Simulation summary

surface dissociation step CHNH* + * → HCN* + H* on N/Ti-terminated TiN(100)
functional: rev-vdW-DF2
N-H distance in the transition state (breaking bond): 1.35 Å
magnitude of the transition state's imaginary frequency (rigid slab): 1149 cm-1
net Bader charge on the adsorbate in the transition state: -0.38 e
zero-point correction to the forward barrier: -0.17 eV

dissociation of adsorbed NH3 into adsorbed NH2 and H on Cl-precovered Mo(110) (5.3 Cl atoms per nm²), 1.12 nm² cell
functional: rev-vdW-DF2
remark: the layer rearranges into a higher form than its reference, and a lower one may exist
N-H distance in the transition state (breaking bond): 1.35 Å
magnitude of the transition state's imaginary frequency (rigid slab): 1301 cm-1
net Bader charge on the adsorbate in the transition state: -0.28 e
zero-point correction to the forward barrier: -0.19 eV